{"formula": "Cu₂GaNi₃", "sg": "C2/m, monoclinic", "xc": "HSE06", "remark": "doubtful", "atomic volume [Å³ per atom]": 11.3}
{"formula": "Cs₂I₆U", "sg": "P-3m1, trigonal", "case": "(10-10) facet, 7.1 Å slab", "xc": "PBEsol", "largest single-site spin moment (m_max) [μ_B]": 2.154}
{"formula": "CoRuSi₂Ta₂", "sg": "R-3m, rhombohedral", "case": "neutral native ruthenium interstitial, 24-site supercell", "xc": "PBEsol", "DOS within ~0.4 eV of E_F [states/eV per atom]": 0.545}
{"formula": "Hf₂MgNi₂", "case": "film, in (100) orientation,, film thickness ~7 Å, plane indexed on the ordered lattice, Zr replacing the outermost Hf atoms", "xc": "HSE06", "theoretical energy band gap [eV]": 0.00}
{"formula": "BeBr₃Cs", "sg": "Cmc2₁, orthorhombic", "xc": "PBEsol", "remark": "without LO-TO splitting", "maximum zone-center phonon frequency (no LO-TO splitting) [cm^-1]": 546}
{"formula": "Cd₃MgSSe₃", "sg": "Pm, monoclinic", "xc": "MS1", "remark": "doubtful: it includes the strain energy of another functional's geometry", "ΔH_f [eV/atom]": -0.81}
{"formula": "O₅Ru₂", "sg": "C2/m, monoclinic", "case": "(001) facet, 9.7 Å slab", "xc": "PBEsol", "DOS within ~0.2 eV of E_F [states/eV per atom]": 0.615}
{"formula": "AuGaMg₂Sr", "sg": "I4mm, tetragonal", "case": "(100) facet, 6.6 Å slab", "xc": "TM", "DOS within ~0.2 eV of E_F [states/eV per atom]": 0.642}
{"formula": "Ge₂NiSr", "sg": "R-3m, rhombohedral", "case": "(11-20) facet, 8.0 Å slab", "xc": "PBEsol", "surface energy γ [J/m²]": 0.98}
{"formula": "fcc Pd", "case": "substitutional silver, on 1 of 27 sublattice sites", "xc": "r2SCAN", "substitution energy E_sub [eV]": -0.09}
{"formula": "Al₃Au₄GeSr₂", "sg": "P-4m2, tetragonal", "xc": "AM05", "DOS within ~0.4 eV of E_F [states/eV per atom]": 0.417}
{"formula": "MgN₂Ti", "sg": "Pnma, orthorhombic", "xc": "AM05", "remark": "doubtful: it includes the strain energy of another functional's geometry", "ΔH_f [eV/atom]": -1.30}